Formula & Symmetry & Functional & Result \\
\hline
Ge5F12 & P21/c & r2SCAN shifted to the HSE06 gap & static refractive index n(0) 1.63; high-frequency dielectric constant ε∞ 2.66; index of refraction n for 589 nm light 1.66; zero-frequency electronic birefringence Δn(0) 0.009; double refraction for 589 nm light 0.010; Abbe value 35 \\
AgYSe₂ & R-3m, #166 & r2SCAN+rVV10 shifted to the HSE06 gap & static refractive index n(0) 2.37; high-frequency dielectric constant ε∞ 5.59; index of refraction n for 589 nm light 2.53; zero-frequency electronic birefringence Δn(0) 0.189; double refraction for 589 nm light 0.216; direct absorption onset at α = 1 μm⁻¹ 3.37 eV \\